Calculated properties

ScNi₂ (space group Fd3̄m), partner: Ru(0001) / r2SCAN meta-GGA / work of adhesion to Ru(0001) by r2SCAN: 3.79 J/m²